Calculated properties

Crystal & Symmetry & Case & Functional & Result \\
\hline
TiNi2Si2 & I4/mmm & neutral carbon in an interstitial position, 25-atom cell & PBEsol & N(E) within ~0.4 eV of E_F 0.590 states/eV per atom \\
Y3Ru3Zn8 & C2/m & manganese substitutional on ruthenium (8-fold site), 1 in 6 & PBEsol & N(E) within ~0.4 eV of E_F 0.628 states/eV per atom; spin polarization near E_F 0.74 %; total magnetic moment per cell 1.691 Bohr magnetons; largest single-site spin moment (m_max) 2.415 Bohr magnetons \\
ε-Ni3N & - & phosphorus substitutional on nitrogen, 1 in 6 & PBEsol & N(E) within ~0.4 eV of E_F 0.670 states/eV per atom \\
Ti12RuSi23 & P2 & - & r2SCAN+D3(BJ)-ATM & N(E) within ~0.4 eV of E_F 0.390 states/eV per atom \\
Zr2Ta4C5Si & Pm & neutral vacant carbon site (site 4 of 5), 24-atom cell & OFR2 & N(E) within ~0.4 eV of E_F 0.341 states/eV per atom \\
Ti4GaSiC2 & P-6m2 & neutral silicon on the carbon site, 32-atom cell & LDA & N(E) within ~0.4 eV of E_F 0.407 states/eV per atom \\
Hf3TaAl2C2 & P3m1 & neutral native carbon interstitial, 32-atom cell & r2SCAN & N(E) within ~0.4 eV of E_F 0.315 states/eV per atom \\
ZrPdIn2 & P4/mmm & neutral indium on the palladium site, 32-atom cell & SCAN+rVV10 & N(E) within ~0.4 eV of E_F 0.376 states/eV per atom \\
MnFeGe & Pmmn & osmium substitutional on iron, 1 in 8 & BEEF-vdW & N(E) within ~0.4 eV of E_F 0.631 states/eV per atom; spin polarization near E_F -40.82 %; total magnetic moment per cell 39.65 Bohr magnetons; largest single-site spin moment (m_max) 3.098 Bohr magnetons \\
Al4Zr2C5 & R-3m & molybdenum substitutional on zirconium, 1 in 6 & optPBE-vdW & N(E) within ~0.4 eV of E_F 0.201 states/eV per atom \\
HfTi5C3N3 & P4mm & neutral vacant nitrogen site (site 2 of 3), 48-atom cell & PBEsol & N(E) within ~0.4 eV of E_F 0.311 states/eV per atom \\
MnCu3Al4 & P4/mmm & neutral Mn vacancy, 32-atom cell & PBEsol & N(E) within ~0.4 eV of E_F 0.404 states/eV per atom; spin polarization near E_F -25.05 %; total magnetic moment per cell 3.934 Bohr magnetons; largest single-site spin moment (m_max) 2.116 Bohr magnetons \\
Fe4CoGe2 & R-3m & - & r2SCAN+rVV10 & N(E) within ~0.4 eV of E_F 0.567 states/eV per atom; spin polarization near E_F -35.32 %; largest single-site spin moment (m_max) 2.759 Bohr magnetons \\
BaAg3In4 & P4/mmm & aluminum substitutional on indium, 25% Al & PBEsol & N(E) within ~0.4 eV of E_F 0.431 states/eV per atom \\
Hf3CuGa3 & C2/m & tantalum substitutional on hafnium (9-fold site), 16.7% Ta & WC & N(E) within ~0.4 eV of E_F 0.556 states/eV per atom \\
Heusler HfCu2Al & Fm-3m & - & r2SCAN & N(E) within ~0.4 eV of E_F 0.282 states/eV per atom \\